- Pt15AlSi24 [No. 156]: DFT-r2SCAN crystal density 9.41 g/cm³, formation energy ΔE_cp relative to the most competing phases 62 meV atom⁻¹, cohesive energy (E_coh) 5.50 eV atom⁻¹, electronic DOS g(E_F) 0.23 per eV per atom
- Mo3N2 [Fddd]: r2SCAN+rVV10 crystal density 9.45 g/cm³, formation energy ΔE_cp relative to the most competing phases 52 meV atom⁻¹, cohesive energy (E_coh) 5.96 eV atom⁻¹, electronic DOS g(E_F) 0.43 per eV per atom
- Cd3BeTe4 [No. 121]: r2SCAN+rVV10 crystal density 5.73 g/cm³, formation energy ΔE_cp relative to the most competing phases 15 meV atom⁻¹, cohesive energy (E_coh) 2.72 eV atom⁻¹
- TaRuSb [F-43m]: r2SCAN+rVV10 crystal density 11.61 g/cm³, formation energy ΔE_cp relative to the most competing phases -118 meV atom⁻¹, cohesive energy (E_coh) 6.40 eV atom⁻¹